PET-MAD-S 1.6 (machine-learned potential) gives InAl2Sb3 (P3m1, trigonal) a mean atomic volume of 31 Å^3/atom. optB88-vdW predicts that LaIBr (P-3m1) (P-3m1 order with 10% unlike pairs) (remark: doubtful: it includes the strain energy of another functional's geometry) has a ΔE relative to the P-6m2 configuration of -1.492 meV atom⁻¹. DFT-PBEsol gives a sheet of Mg3CuCl8 (-0.8% biaxial strain in its plane) a DOS near E_F (about ±0.2 eV) of 0.375 states/eV per atom, a spin polarisation of the electronic states near the Fermi level of -98.10 % and a maximum spin magnetic moment on a single atom of 0.496 μB. PBE+D3(BJ) predicts that hafnium(IV) telluride (HfTe2) (P-3m1, trigonal) (under biaxial strain of -2% in the (0001) plane) has a mean atomic volume of 28 Å^3/atom. DFT-PBEsol predicts that HfVO4 (I-4m2, tetragonal) (alternating spin-up and spin-down (001) planes) has a magnetic moment per atom of 0.0 μB per atom. GW (G0W0@PBE) predicts that ordered Ba0.5Sr0.5F2 (P4/nmm, tetragonal) has a calculated energy band gap of 9.8 eV. DFT-PBE gives In2Bi (P6/mmm, hexagonal) a length of lattice vector a of 5.593 Å, a c-axis length of 3.273 Å, a calculated density of 8.216 g/cm^3 and an average nearest-neighbor distance of 3.244 Å. In the lab, In2Bi (P6/mmm) shows a = 5.5 Å (β). DFT-PBEsol gives delta-Pd2Al3 (under biaxial strain of -3% in the (11-20) plane) (remark: doubtful) a ΔE vs. the undeformed cell of 26.05 meV atom⁻¹.